PbSi3 in P-4m2, No. 115 was studied in DFT-PBEsol, where its density equals 5.012 g/cm³, its mean distance to the nearest neighbour equals 2.452 Å, its lattice constant a equals 4.059 Å, its lattice constant c equals 5.861 Å and its mean distance from the Pb site to its 4 nearest neighbours equals 2.620 Å. Within DFT-PBEsol, cobalt manganite in Fd-3m, No. 227 (remark: not the ground state; doubtful) is found to have a density of 5.819 g/cm³, a mean distance to the nearest neighbour of 1.916 Å, a lattice constant a of 8.100 Å and a mean distance from the Mn site to its 6 nearest neighbours of 1.941 Å. ZnSn4O5 in R-3m, No. 166 was studied in DFT-PBEsol, where its density equals 7.118 g/cm³, its mean distance to the nearest neighbour equals 2.413 Å, its lattice constant a equals 3.352 Å, its lattice constant c equals 44.61 Å and its mean distance from the Sn site to its 6 nearest neighbours equals 2.502 Å. MoNbCSi in Pmm2, No. 25 was studied in DFT-PBEsol, where its density equals 7.142 g/cm³, its mean distance to the nearest neighbour equals 2.292 Å, its lattice constant a equals 2.836 Å, its lattice constant b equals 2.856 Å, its lattice constant c equals 6.572 Å and its mean distance from the Mo site to its 4 nearest neighbours equals 2.167 Å. Within PBE+D3(BJ), Ta2W2S3Se5 in P3m1, No. 156 is found to have a density of 8.604 g/cm³, a mean distance to the nearest neighbour of 2.511 Å, a lattice constant a of 3.302 Å, a lattice constant c of 24.95 Å and a mean distance from the Ta site to its 6 nearest neighbours of 2.544 Å. Within DFT-PBEsol, As2FeGaO6 in R3, No. 146 is found to have a density of 4.845 g/cm³, a mean distance to the nearest neighbour of 1.848 Å, a lattice constant a of 5.496 Å, a lattice constant c of 14.60 Å and a mean distance from the As site to its 3 nearest neighbours of 1.835 Å. 2H-SiGe was studied in DFT-r2SCAN, where its density equals 3.929 g/cm³, its mean distance to the nearest neighbour equals 2.396 Å, its lattice constant a equals 3.903 Å, its lattice constant c equals 6.452 Å and its shortest distance from Si to another atom equals 2.396 Å. Within DFT-PBEsol, YNiPb3 in Cmmm is found to have a density of 10.14 g/cm³, a mean distance to the nearest neighbour of 2.688 Å, a lattice constant a of 4.616 Å, a lattice constant b of 24.32 Å, a lattice constant c of 4.487 Å and a mean distance from the Pb site to its 3 nearest neighbours of 2.743 Å. Within DFT-PBEsol, Pb5S4Se in I-4m2, No. 119 is found to have a density of 5.790 g/cm³, a mean distance to the nearest neighbour of 2.840 Å, a lattice constant a of 4.663 Å, a lattice constant c of 32.80 Å and a mean distance from the Pb site to its 4 nearest neighbours of 2.851 Å. ferrous telluride in Fm-3m, No. 225 was studied in DFT-PBEsol (remark: not the ground state), where its density equals 8.039 g/cm³, its mean distance to the nearest neighbour equals 2.666 Å, its lattice constant a equals 5.332 Å and its mean distance from the Fe site to its 6 nearest neighbours equals 2.666 Å. As measured, FeTe (P4/nmm) has a density of 6.8 g/cm³. Within PBE+D3(BJ), ScSb3Se3Te3 in R3m, No. 160 is found to have a density of 6.068 g/cm³, a mean distance to the nearest neighbour of 2.876 Å, a lattice constant a of 4.095 Å, a lattice constant c of 58.22 Å and a mean distance from the Sc site to its 6 nearest neighbours of 2.916 Å. Within DFT-PBE, Zr3SnPb2O9 in P4/mmm, No. 123 is found to have a density of 7.192 g/cm³, a mean distance to the nearest neighbour of 2.263 Å, a lattice constant a of 4.183 Å, a lattice constant c of 12.55 Å and a mean distance from the Zr site to its 6 nearest neighbours of 2.091 Å. Within PBE+D3(BJ), SbBr4 in Cmmm, No. 65 is found to have a density of 4.571 g/cm³, a mean distance to the nearest neighbour of 2.704 Å, a lattice constant a of 8.143 Å, a lattice constant b of 9.913 Å, a lattice constant c of 3.973 Å and a mean distance from the Br site to its 2 nearest neighbours of 2.776 Å. Ti2HfN3 in C2/m, No. 12 was studied in DFT-PBE, where its density equals 8.461 g/cm³ and its mean distance to the nearest neighbour equals 2.165 Å. Within DFT-PBEsol, Ni2AuPb in Fm-3m is found to have a density of 14.43 g/cm³, a mean distance to the nearest neighbour of 2.691 Å, a lattice constant a of 6.215 Å and a mean distance from the Pb site to its 8 nearest neighbours of 2.691 Å. HfSn2N4 in Pm was studied in DFT-PBEsol, where its density equals 6.950 g/cm³, its mean distance to the nearest neighbour equals 2.039 Å, its lattice constant a equals 8.392 Å, its lattice constant b equals 3.469 Å, its lattice constant c equals 8.692 Å and its β of the conventional cell equals 117.0 °.